{"formula": "Sr3GaN3", "sg": "P63/m", "xc": "HSE06 under pressure (with r2SCAN's cells and pressures)", "HSE06 volume deformation potential of the minimum direct band gap [eV]": -1.67}